First-principles data

r²SCAN run on β-N4Si3, Na at the Si position (Na(Si)) (remark: this charge state isn't settled) finished: distance from the Na atom to its nearest neighbour, N (charge -2) = 2.21 Å, displacement of the Na atom from the lattice site (charge -2) = 2.01 Å, distance from the Na atom to its nearest neighbour, N (charge -3) = 2.05 Å, displacement of the Na atom from the lattice site (charge -3) = 0.14 Å
DD-RSH-CAM run on Al7InN8 (space group #8), Na at the Al position (Na(Al)), an ordered alloy, on the 2a site with 4 N neighbours at a mean 1.91 Å (remark: this charge state isn't settled) finished: distance from the Na atom to its nearest neighbour, N (charge +4) = 2.18 Å, displacement of the Na atom from the lattice site (charge +4) = 0.37 Å, distance from the Na atom to its nearest neighbour, N (charge +1) = 2.25 Å, displacement of the Na atom from the lattice site (charge +1) = 0.08 Å, distance from the Na atom to its nearest neighbour, N (charge -1) = 2.21 Å, displacement of the Na atom from the lattice site (charge -1) = 0.02 Å
r²SCAN run on Al7GaN8 (space group #8), Na at the Ga position (Na(Ga)), an ordered alloy finished: distance from the Na atom to its nearest neighbour, N (charge -1) = 2.15 Å, displacement of the Na atom from the lattice site (charge -1) = 0.05 Å, distance from the Na atom to its nearest neighbour, N (charge -2) = 2.16 Å, displacement of the Na atom from the lattice site (charge -2) = 0.02 Å
DD-RSH-CAM run on Al7N8Sc (space group #8), interstitial Na (Na(i)), an ordered alloy (remark: this charge state isn't settled) finished: distance from the Na atom to its nearest neighbour, N (charge -1) = 2.15 Å, distance from the Na atom to its nearest neighbour, N (charge -2) = 2.13 Å
DD-RSH-CAM run on Al3N4Y (space group #8), Na at the Y position (Na(Y)), an ordered alloy (remark: this charge state isn't settled) finished: distance from the Na atom to its nearest neighbour, N (charge -2) = 2.16 Å, displacement of the Na atom from the lattice site (charge -2) = 0.05 Å
r²SCAN run on Al7BN8 (space group Cm), Na on B's site, an ordered alloy (remark: this charge state isn't settled) finished: distance from the Na atom to its nearest neighbour, N (charge +1) = 2.24 Å, displacement of the Na atom from the lattice site (charge +1) = 0.19 Å
HSE06 run on wurtzite AlN (space group P63mc), interstitial Na finished: distance from the Na atom to its nearest neighbour, N (charge +1) = 2.10 Å
DD-RSH-CAM run on CN4Si2 (space group #41), interstitial Na (Na(i)) (remark: this charge state isn't settled) finished: distance from the Na atom to its nearest neighbour, N (charge -1) = 2.30 Å